First-principles data

## chalcopyrite BeSiN2, under an applied pressure of 5 GPa
r2SCAN meta-GGA results
unit-cell edge length a: 4.024 Å
unit-cell edge length c: 8.072 Å
density ρ: 3.308 g cm⁻³
mean nearest-neighbour distance: 1.739 Å
smallest first-neighbour distance of silicon: 1.733 Å
d_max from Si to its first coordination shell: 1.733 Å
experiment: BeSiN2 (wurtzite, P63mc) at ambient pressure: density 3.24 g/cm³ (calculated from lattice parameters, X-ray)

## CoP2O6 (space group P-31m)
r2SCAN meta-GGA results
remark: not the ground state
lowest optical-branch frequency at the BZ center (negative for an imaginary mode): 213.6 cm^-1